Simulation summary

Compound; Space group; Method; Result
LiCeSn2; Cmcm; DFT-r2SCAN; density 6.44 g/cm³
K3La2YSe6; C2/m; r2SCAN+rVV10; electron effective mass m* 0.63 mₑ
Rb2Cd(SeO3)2; R-3m, #166; DFT-r2SCAN; "hydrostatic pressure coefficient of the energy gap 103 meV/GPa; computed hydrostatic deformation potential of the gap (dE_g/dlnV) -4.90 eV; B 47.4 GPa"
HoFe6Ga6; Immm, #71; DFT-r2SCAN; D(E_F) 0.40 per eV per atom